First-principles data

| Compound | Symmetry | System | Functional | Remark | Result |
|---|---|---|---|---|---|
| amorphous Al$_{2}$O$_{3}$ surface with an OH density of 7.2 nm⁻² | - | full inhibitor layer of butylphosphonic acid (bound by BuPO3H2 + OH* → PC4H10O3* + H2O), in-plane cell area 1.11 nm², areal density of 5.4 molecules/nm² | r2SCAN+rVV10 | one patch of a glass that a learned potential made; the slab has a lower form | diameter of the widest opening once the most weakly held molecule is removed 0.1 Å |
| solid Ga$_{2}$O$_{3}$ | C2/m | etch reaction 1/2 Ga2O3(s) + 3 Hhfac(g) → Ga(hfac)3(g) + 1.5 H2O(g) | RPBE//r2SCAN+rVV10 | only r2SCAN+rVV10 has a lab check's verdict | overall reaction energy per atom removed -0.32 eV |
| the aqueous cleavage of the Si-O bond of Si(OSiH3)3-OH (a cluster model of SiO2) by HF2⁻ with NH4⁺ | - | 3 further explicit waters, etchant at 1 mol/L, its parts already together, associative path | ωB97M-V/SMD//B3LYP-D4 | this method missed its lab check | electronic energy of the product complex relative to the separated reactants -77.4 kJ/mol |
| beta-silicon nitride | - | Si-on-N antisite adjacent to a Ge substitutional on Si, charge +3, Cs symmetry, local vibrational mode: the highest of 4, mainly a stretch of N-Si | HSE06 at r2SCAN's lattice | may lie within the host's longitudinal optical band | harmonic wavenumber 1144 cm-1 |
| gas-phase dissociation SiCpF → SiCp + F | - | - | CCSD(T)//ωB97X-D3(BJ) | not checked against measurements | bond dissociation energy at 0 K 6.31 eV |
| 4H-silicon carbide | - | As substitutional on C, substitutional 2b site bonded to 4 Si, mean bond length at the site 1.88 Å, chemical-potential limit that minimises the formation energy, μ_As − μ_As(elemental) = -0.09 eV, μ_C − μ_C(elemental) = -0.43 eV | r2SCAN with HSE06 band edges + a hydrogenic model with r2SCAN's band mass | not converged with the cell's size; not checked against measurements | formation energy with Fermi level at valence band top (charge 0) 4.34 eV |
| hexagonal lanthanum oxide | - | interstitial H adjacent to interstitial H, q = +2, 4-fold coordinated O site, host O–La bond lengths 2.37–2.45 Å | r2SCAN meta-GGA | such values missed their lab check | initial-state O 1s binding-energy shift from the perfect crystal (one atom 0.3 Å from the defect's centre) 0.72 eV; initial-state O 1s binding-energy shift from the perfect crystal (mean over 2 atoms 2.6 Å from the defect's centre) 1.67 eV; initial-state O 1s binding-energy shift from the perfect crystal (one atom 3.2 Å from the defect's centre) 0.16 eV; initial-state O 1s binding-energy shift from the perfect crystal (one atom 3.4 Å from the defect's centre) 0.37 eV; initial-state O 1s binding-energy shift from the perfect crystal (one atom 3.6 Å from the defect's centre) 0.27 eV; initial-state O 1s binding-energy shift from the perfect crystal (mean over 2 atoms 3.7 Å from the defect's centre) 0.34 eV |
| Al(acac)I2 adsorbed on Al/Co-terminated CoAl(110) | - | acac: acetylacetonate | RPBE//rev-vdW-DF2 | the same calculation in rev-vdW-DF2 missed its lab check; an adsorbate has partly split; some starts fell apart, so it may be short-lived | adsorption energy (negative if bound) -1.71 eV; formation energy (against Al(s), CH4(g), H2O(g), HI(g) and H2(g)) 0.80 eV |